Computed values

At the first-order quasi-harmonic phonons in HSE06 (with r2SCAN's k-mesh correction) level, BaY4Ge3Si2O17 (No. 2) shows a HSE06 volume at room temperature including vibrational effects of 14.07 Å3/atom and a degree of cancellation of the positive part of the thermal expansion by negative-γ phonon modes at room temperature with the HSE06 hybrid functional of 11 %.